{"compound": "antipolar o-HfO2 (001) film (Pbca, freestanding, 6 cation layers thick)", "system": "hkl for a 10.0 × 5.2 × 5.0 Å cell, bare, 2 × (Hf → La) and 1 V_O per 52 Å² cell, dopants mid-slab", "method": "r2SCAN on r2SCAN+rVV10 geometries", "remark": "not checked against measurements", "dopant solution energy (source: hexagonal La2O3, sink: monoclinic HfO2) [eV per La]": 0.634, "magnitude of the dopant-induced change in the vacuum potential step across the slab [eV]": 0.09}
{"compound": "substrate-free ZrO2 film with a thickness of 6 cation layers, cut parallel to the (010) plane of the polar Pca21 crystal", "system": "polar axis along c, 2×1 cell, no passivation, 1 Zr replaced by La with 1 interstitial H per 54 Å² cell, dopants in the second cation layer from the surface", "method": "PBEsol on r2SCAN+rVV10 geometries", "remark": "not checked against measurements", "dissolution energy of hexagonal La2O3 together with H2O (displaced host cations form monoclinic ZrO2) [eV per La]": -1.013, "ΔE_vac(doped) − ΔE_vac(undoped) with ΔE_vac taken as dopant-side face minus far face [eV]": -0.06}